{"compound": "Si jump around site 1 (Si-O-Si bond angles of 123° and 144°) along O-Si⁴⁺-O in Si(110)/SiO2 interface model C strained by +3.2%", "method": "HSE06 (CP2K, on a learned potential's structure)", "formation energy relative to the atom in crystalline Si [eV]": 3.32}
{"compound": "P migration along the Si¹⁺–O–Si²⁺ path at a rough Si(001)/SiO2 interface (across 19, Si–O–Si bond angle 146°)", "method": "HSE06", "formation energy relative to the atom in crystalline Si [eV]": 2.50, "energy change in the hop [eV]": 0.540, "migration barrier [eV]": 0.58}
{"compound": "Ca hop via O–Si⁴⁺–O in a-SiO2 (model A, site 137, θ(Si–O–Si) = 174°, 123°, strain ε = +2.0%)", "method": "r2SCAN (CP2K, on a learned potential's structure)", "formation energy relative to the atom in crystalline Si [eV]": -1.65}
{"compound": "single O hop via Si⁰-Si²⁺-O (Si(001)/SiO2 interface, model B, entry #20, r(Si-Si) = 2.36 Å, θ(Si-O-Si) = 142°)", "method": "HSE06", "formation energy relative to the atom in crystalline Si [eV]": -1.17}
{"compound": "arsenic jump along Si(IV)-O-Si(IV) in amorphous SiO2 model A (across bridge 1, Si-O-Si bond angle of 119°)", "method": "HSE06 (VASP, on relaxed structures)", "formation energy relative to the atom in crystalline Si [eV]": 3.38}
{"compound": "Se moving between two O atoms bonded to the same Si⁴⁺ at the Si(001)/SiO2 interface (model A, around site 21, with Si–O–Si angles of 144° and 139°)", "method": "HSE06", "formation energy relative to the atom in crystalline Si [eV]": 2.51, "energy change in the hop [eV]": 0.290, "migration barrier [eV]": 0.32}
{"compound": "B hopping along Si⁰-Si²⁺-O at a Si(001)/SiO2 interface, model B (entry 34: Si-Si 2.34 Å, Si-O-Si 145°)", "method": "HSE06 (CP2K, on relaxed structures, arrangements: 3)", "formation energy relative to the atom in crystalline Si [eV]": 1.57}
{"compound": "amorphous SiO2 network with one oxygen atom missing and bromine diffusing along Si³⁺-Si³⁺-O (entry #3, Si-Si = 2.32 Å, Si-O-Si = 119°)", "method": "HSE06 (CP2K, on relaxed structures)", "formation energy relative to the atom in crystalline Si [eV]": -2.11}
{"compound": "S hopping along Si²⁺-O-Si⁴⁺ at a Si(001)/SiO2 interface, model A (across 29: Si-O-Si 171°)", "method": "HSE06", "formation energy relative to the atom in crystalline Si [eV]": 1.44, "energy change in the hop [eV]": 0.290, "migration barrier [eV]": 0.67}
{"compound": "silicon atom jump along the Si³⁺–O–C linkage (carbon occupying the Si⁴⁺ site) at a +4.0% strained SiO2/Si(110) interface (model D, crossing no. 32, Si–O–Si bond angle of 178°)", "method": "HSE06 (VASP, on relaxed structures, arrangements: 6, force limit: 0.02)", "formation energy relative to the atom in crystalline Si [eV]": 2.50}
{"compound": "Ar migration along the Si⁰–Si³⁺–O path at a thick Si(001)/SiO2 interface (model F, entry 7, Si–Si bond length 2.35 Å, Si–O–Si bond angle 131°)", "method": "HSE06 (VASP, on relaxed structures, cutoff ev: 550, fock grid: Normal)", "formation energy relative to the atom in crystalline Si [eV]": -5.87}
{"compound": "Ge hopping along Si²⁺-O-C(for Si³⁺) at a Si(110)/SiO2 interface, model D (across 12: Si-O-Si 134°)", "method": "r2SCAN (VASP, relaxed, arrangements: 3)", "formation energy relative to the atom in crystalline Si [eV]": 2.42}
{"compound": "Bi hopping along Si⁰-Si¹⁺-O at a Si(001)/SiO2 interface, model B (entry 66: Si-Si 2.44 Å, Si-O-Si 167°)", "method": "HSE06", "formation energy relative to the atom in crystalline Si [eV]": 2.10}
{"compound": "fluorine migration via the Si³⁺–O–Si³⁺ linkage with a bond angle of 137° (site 13) in model D of the Si(110)–SiO2 interface", "method": "r2SCAN (VASP, relaxed, arrangements: 3)", "formation energy relative to the atom in crystalline Si [eV]": -2.11}
{"compound": "Pb hopping along O-Ge(for Si⁴⁺)-O at a Si(111)/SiO2 interface, model A (around 1: Si-O-Si 117° and 117°)", "method": "HSE06 (CP2K, on a learned potential's structure, auxiliary basis: admm-tz2p, spin orbit: False)", "formation energy relative to the atom in crystalline Si [eV]": 0.25}
{"compound": "B hopping along Se(for O)-Si⁴⁺-O at a Si(001)/SiO2 interface, model B (around 27: Si-O-Si 153° and 144°)", "method": "HSE06", "formation energy relative to the atom in crystalline Si [eV]": 1.86, "energy change in the hop [eV]": 1.34, "migration barrier [eV]": 2.92}